Calculated properties

An O atom (bonded to 3 In; 1.34 Å from the defect) at interstitial H (charge -1; as a hydroxyl; nearest metals In at 2.7 Å, In at 2.8 Å, In at 2.8 Å, In at 2.8 Å and In at 2.9 Å) in amorphous In-Zn oxide (In:Zn = 5:1) was studied in DFT (r2SCAN) (remark: not checked against measurements; a learned potential made the glass; metals trap two of the electrons, and in HSE06 such forms are almost never as stable as charge +1; includes a lasting rearrangement of the glass; without the cell's charged background, about 0.2 eV higher per unit of positive charge; with the core hole its sign may differ), where its initial-state O 1s binding energy relative to the average for oxygen in the defect-free film equals 0.08 eV and its initial-state O 1s core-level shift (CLS) from the same atom's binding energy in the pristine structure equals 0.31 eV.
The Sn_Si–H_i center in silicon (net spin 0 μB at charge +1 and 1 μB at charge 0, in a metastable form at charge 0) was studied in HISS (remark: one charge is never the lowest (negative U); such values missed their lab check), where its Franck–Condon relaxation energy in charge state +1 after a vertical transition from charge state 0 equals 0.10 eV, its HR factor, q = +1, starting at the q = 0 geometry equals 8.0, its effective phonon energy ħΩ in charge state +1, along the +1/0 configuration coordinate equals 12 meV, its Franck–Condon relaxation energy in charge state 0 after a vertical transition from charge state +1 equals 0.06 eV, its HR factor, q = 0, starting at the q = +1 geometry equals 5.3 and its effective phonon energy ħΩ in charge state 0, along the +1/0 configuration coordinate equals 12 meV.
Within DD-RSH-CAM, F on O's site in Si2ON2 in Cmc21 is found to have a d_min(F–Si), q = +1 of 1.77 Å, a F off-site displacement, q = +1 of 0.05 Å, a d_min(F–Si), q = -1 of 1.71 Å and a F off-site displacement, q = -1 of 1.61 Å.
Within transition-state theory on r2SCAN+rVV10, tetrakis(dimethylamido)molybdenum adsorbed on a full inhibitor layer of (dimethylamino)trimethylsilane (bound by SiMe3(NMe2) + H* → SiC3H9* + C2H7N; 2.8 per nm²), less one molecule per cell, on amorphous SiO2 with 4.1 OH per nm² (1.45 nm² cell) (remark: not checked against measurements; one patch of a glass that a learned potential made; the slab has a lower form; with estimated vibrations) is found to have an Arrhenius desorption activation energy of the intact molecule at 250 °C of 0.59 eV, a log10(ν_des / s⁻¹) for desorption of the intact molecule at 250 °C of 18.6, a common logarithm of k_des in s⁻¹ for the molecularly adsorbed species leaving intact at 150 °C of 11.6 and a common logarithm of k_des in s⁻¹ for the molecularly adsorbed species leaving intact at 250 °C of 13.0.
the surface reaction Al(C2H5)2I_ads → Al(C2H5)I_ads + C2H5_ads at the Al/Sc-terminated (111) surface of Al3Sc was studied in r2SCAN+rVV10//rev-vdW-DF2 (remark: this method puts whole depositions too far uphill; an adsorbate has partly split), where its energy of reaction with all species adsorbed separately equals 0.01 eV.
La on Si's site in 3C-SiC in F-43m (charge -1) was studied in PBEsol (partly with r2SCAN force constants) + T-matrix (remark: not checked against measurements; the defect's scattering is probably a little low; a weak resonance can come from the cell's size; from a small supercell, whose images affect the defect strongly), where its phonon-scattering resonance frequency f_res equals 3.0 THz.
an unsupported (100) nanosheet comprising 6 cationic layers of m-Hf0.5Zr0.5O2 (P21/c) (Hf and Zr in alternate planes, with 2 HF taken up on each face per 27 Å² cell) was studied in r2SCAN+rVV10 (remark: not checked against measurements), where its effective coordination number in cation layer 1 from the surface, averaged over both faces equals 6.5, its effective coordination number in cation layer 2 from the surface, averaged over both faces equals 6.8 and its effective coordination number in cation layer 3 from the surface, averaged over both faces equals 6.7.
Within PBEsol ΔSCF on HSE06 geometries, a Si atom (bonded to 4 Si at 2.34 to 2.37 Å; 1.5 Å into the Si from the interface) in a stack of SiO2 on Si(111) (remark: atoms' shifts narrowly missed their lab check; one small model of the interface; the frozen core made Si's shifts 12% too large in test molecules) is found to have a silicon 2p binding energy minus its average over the interior of the Si layer of -0.21 eV, an initial-state contribution to the Si 2p core-level shift relative to the mean line inside the Si of -0.31 eV and a final-state screening component of the Si 2p XPS shift from the mean line in the bulk-like region of the Si of 0.10 eV.
The band of the Hf-Cl stretch of Cl bonded to Hf (one mode per cell) at the reacting site after the step HfCl4 → HfCl3* + Cl* on bare monoclinic HfO2(-111) (1.3 nm² cell) was studied in r2SCAN+rVV10 (remark: such values missed their lab check in r2SCAN+rVV10; the product may have lower forms), where its harm. freq. equals 398 1/cm.
Within DFT (PBEsol), O_N in aluminum nitride (charge -1, O relaxed off the site) is found to have an interatomic distance between O and the closest of the aluminum atoms neighboring it or its unrelaxed position of 1.76 Å, an O–Al bond-stretching force constant (closest Al atom among the neighbours of O and of its original site) of 14.5 eV/Å², an interatomic distance from O to each of its 2nd to 3rd nearest Al among the neighbours of O and of its original site of 1.84 Å, an O–Al stretching force constant for the 2nd to 3rd nearest Al atoms among the neighbors of O and of its initial site of 8.6 eV/Å², an interatomic distance between O and the 4th nearest of the aluminum atoms neighboring it or its starting position of 2.79 Å and a radial force constant for the 4th shortest O–Al contact (counting Al atoms neighbouring O or its unrelaxed site) of 0.5 eV/Å².
Within PBE0-D3(BJ)/SMD//B3LYP-D4, the Si–O bond-breaking reaction of the SiO2 model cluster Si(OSiH3)F2-OSiH3 with HF and AcOH in water (3 further explicit waters, etchant at 1 mol/L, its parts already together, an alternative to the lowest path found, associative path) (remark: this method missed its lab check) is found to have an effective activation Gibbs energy at 25 °C (maximum rise above the lowest preceding minimum, reactants included) of 51.6 kJ mol⁻¹.
The V_Ga–V_P center in gallium phosphide (charge +1, spin 1/2, about Cs symmetry, nucleus: P with 4 Ga at 2.36 to 2.38 Å, 3.86 Å from the atom with the most spin, mean of 2 alike) was studied in PBEsol on HSE06 geometries (remark: the isotropic part lacks core polarization; in a test radical the isotropic part was over 25% off the all-electron value), where its ³¹P Fermi contact hyperfine constant equals 27.9 MHz and its anisotropic part of the ³¹P hyperfine tensor, (A∥ − a_iso)/2 equals 17.3 MHz.
C7H5N2⁻(aq) (singlet; ligand, in any protonation state: benzimidazole) was studied in B3LYP-D4/C-PCM with no outer waters, where its highest ν_harm equals 3183 1/cm.
Na_W in 2H-tungsten diselenide was studied in r2SCAN+rVV10 (remark: the spin is unsure), where its unpaired electron number in the q = 0 state equals 1 and its local magnetic moment on the Na atom in charge state 0, within its PAW sphere equals 0.00 Bohr magnetons.
Within DFT (r2SCAN), Li_Zn in indium gallium zinc oxide in R3m, rhombohedral (ordered model, charge -1) is found to have a Li displacement from the ideal lattice site of 0.01 Å.
adsorbed Mo(C6H6) on Si-terminated tetragonal MoSi2(112) was studied in rev-vdW-DF2, where its adsorbate net charge from Bader charge analysis equals 0.32 e, its adsorption-induced work function change at a coverage of one adsorbate per 1.24 nm² equals -0.87 eV and its upper end of the adsorbate's harmonic vibrational spectrum equals 3098 1/cm.
Within PBE0-D3(BJ)//ωB97X-D3(BJ), the gas-phase dissociative ionization e⁻ + n-C5H12 → CH3CHCH2CH2CH3 + H⁺ + 2 e⁻ (parent molecule: pentane) is found to have a thermodynamic energy threshold E_thr at 0 K of 17.63 eV.
the isolated neutral Mg–Cu diatomic system (lowest electronic state found, head-on collision, by centre-of-mass energy) was studied in scalar-relativistic MP2 (remark: not checked against measurements), where its closest-approach distance at 1 eV equals 1.806 Å, its closest-approach distance at 3 eV equals 1.642 Å, its closest-approach distance at 10 eV equals 1.382 Å, its closest-approach distance at 30 eV equals 1.126 Å, its closest-approach distance at 100 eV equals 0.876 Å and its closest-approach distance at 300 eV equals 0.656 Å.
Within CCSD(T)//ωB97X-D3(BJ), the Mn(CO) + Cl⁺ + 2e⁻ channel in the electron ionization of gas-phase MnCl(CO) (remark: not checked against measurements; spin-contaminated; a ligand is only loosely held, with no true bond) is found to have a thermodynamic energy threshold E_thr at 0 K of 16.73 eV.
Within r2SCAN + dilute-defect thermodynamics, Hf_i in dihafnium silicide in I4/mcm, tetragonal (in an open site, not as a dumbbell, lowest such form found) (remark: not checked against measurements) is found to have an E_f^eff (300 °C, stoichiometric) of 7.60 eV, an effective formation energy at 300 °C with 0.2 at.% excess Hf of 6.29 eV and an effective formation energy at 300 °C with 0.2 at.% excess Si of 8.50 eV.
Within B3LYP-D4/C-PCM, the third transition state in the aqueous cleavage of the Ge-Ge bond of Ge(GeH3)(OH)2-GeH3 (a cluster model of germanium) by HF (3 further explicit waters, etchant at 1 mol/L, associative path; at this point: 2 H transfers) is found to have a Ge–Ge_LG distance (LG: leaving group) of 4.131 Å and an imaginary-mode frequency νi (magnitude) of 1353 1/cm.
the gas-phase reaction Al(CH3CH(CH2)CH3)Br2 → Al(CH3)Br2 + CH3CHCH2 was studied in r2SCAN+rVV10//PBE0-D3(BJ) (remark: not checked against measurements), where its ΔrH(298 K) equals 83.1 kJ mol⁻¹.
Within ωB97M-V//ωB97X-D3(BJ), the RhF3 + F⁺ + 2e⁻ channel in the electron ionization of gas-phase RhF4 (remark: not checked against measurements) is found to have a thermodynamic energy threshold E_thr at 0 K of 19.97 eV.
V_Re in Re2Al in I4/mmm, tetragonal was studied in DFT (r2SCAN) (remark: this method missed its lab check on diffusion in compounds), where its defect formation energy (effective), E_f^eff, for the on-stoichiometry crystal at 300 °C equals 2.65 eV.
Within DFT (r2SCAN), a free-standing 0.55 nm diameter [100] nanowire of Mo3Si in Pm-3n (8 atoms per repeat, as Mo6Si2) (remark: not checked against measurements; magnetic here, unlike the bulk, perhaps spuriously) is found to have an energy ΔE above the bulk crystalline phase (T = 0 K) of 1.900 eV per atom and an energy relative to bulk, normalised to the nominal surface area (T = 0 K) of 2.87 J m⁻².
wurtzite AlN with Be on 18.8% of the cation sites and compensating vacancies on 6.25% of the N sites (stress-free, one quasi-random Al39Be9N45 cell, single domain) was studied in DFT (r2SCAN) (remark: not checked against measurements), where its elastic stiffness C11 equals 344 GPa, its elastic stiffness C12 equals 124 GPa, its elastic stiffness C13 equals 101 GPa, its elastic stiffness C33 equals 325 GPa and its elastic stiffness C44 equals 106 GPa.
CH3CCH adsorbed on Ru(10-11) was studied in rev-vdW-DF2, where its d(C_ads–Ru_surf), shortest equals 2.06 Å, its internal C-H bond length of the adsorbate equals 1.10 Å and its longest carbon-carbon bond length in the adsorbate equals 1.50 Å.
Within HSE06 ΔSCF, an O atom (bonded to 1 H at 0.97 Å, 2 In at 2.13 to 2.18 Å and 1 Hf at 2.49 Å; bonded to the added H; 0.7 Å into the amorphous In2O3 from the interface) at an O vacancy with added 2 H (charge +4; 2.1 Å into the amorphous In2O3 from the interface) in a stack of bilayer of a-HfO2 on top of a-In2O3 (remark: atoms' shifts narrowly missed their lab check; one small model of the interface; the passivant doesn't stay bonded at the defect) is found to have an EB(O 1s, with defect) − EB(O 1s, same atom without defect) of 3.00 eV.
the aqueous cleavage of the Ge-Si bond of Ge(OSiH3)(SiH3)2-SiH3 (a cluster model of SiGe under its native oxide) by HF (3 further explicit waters, etchant at 1 mol/L, direct path with no adduct) was studied in r2SCAN-D4/SMD//B3LYP-D4 (remark: this method missed its lab check), where its Gibbs energy change ΔG for forming the prereaction complex from the separated reactants at 25 °C equals 30.0 kJ mol⁻¹, its Gibbs free energy of the transition state (Ge–F formation, Ge–Si cleavage, 3 H transfers) relative to the separated reactants at 25 °C equals 150.5 kJ mol⁻¹ and its relative free energy of the product complex (PC) at 25 °C, with the sum of the isolated reactants set to zero equals 9.8 kJ mol⁻¹.
substitutional Mn_Ti at the 180° domain boundary on (100) in tetragonal BaTiO3 (with a and b clamped to SrTiO3, charge 0, defect at (0.5, 0.5, 0.5) of the non-polar parent's cell, one defect per 65 Å² of wall) was studied in HSE06 on r2SCAN+rVV10 geometries (remark: not checked against measurements), where its binding energy of the defect to the domain wall, positive for attraction equals 0.010 eV and its unsigned energy difference of the defect between the two domains equals 0.000 eV.
An O atom (bonded to 3 In and 1 Ga at 1.86 to 2.35 Å) in amorphous In-Ga-Zn oxide (In:Ga:Zn = 5:1:6) (defect-free, quenched sample 2) was studied in DFT (r2SCAN) (remark: such values missed their lab check; a learned potential made the glass), where its ¹⁷O quadrupole coupling constant (C_Q) equals 3.21 MHz and its quadrupole asymmetry parameter η equals 0.86.
The etch step *PtF4 + *F → PtF5(g) (the Pt is an adatom, and takes F from the terrace) on Pt(111) + 0.9 F nm⁻² (terrace) (1.07 nm² cell) was studied in r2SCAN+rVV10 (remark: its electronic state is in doubt), where its ΔZPE from the path's initial state to the transition state equals -0.01 eV.